Within r²SCAN, BeSnAsP (Cc) is found to have a density of 4.61 g/cm^3, an energy relative to the most stable decomposition products of 5 meV per atom and a cohesion energy of 3.60 eV atom⁻¹.

monoclinic bismuth manganite (C2/c, No. 15) was studied in Boltzmann equation in r2SCAN+U, where its fraction of the lattice thermal conductivity from wave-like tunneling at 300 K in r2SCAN with a Hubbard U correction equals 20.76 % and its r2SCAN+U average phonon linewidth-to-frequency ratio at 300 K equals 3.5 %.

Ba4Ga2O7 (P21/c) was studied in Boltzmann equation in r2SCAN, where its average frequency-normalised phonon broadening at 300 K at the r2SCAN level equals 10.3 %.

Within r2SCAN+rVV10, CuInSiSe4 (I-4) is found to have a ΔH$_{f}$ of -0.53 eV atom⁻¹.